Computed values

DFT (r2SCAN) predicts that an O atom (bonded to 2 In and 1 Zn; 3.61 Å from the defect) at an O vacancy (charge +2; the missing O was bonded to 1 In, 1 Ga and 1 Zn; nearest metals In at 2.1 Å, Ga at 2.3 Å, Zn at 2.4 Å, In at 3.0 Å and In at 3.4 Å) in amorphous InGaZnO4 (remark: such values missed their lab check; a learned potential made the glass) has a ¹⁷O quadrupole coupling constant (C_Q) of 4.68 MHz and a quadrupolar asymmetry parameter η<sub>Q</sub> of 0.12.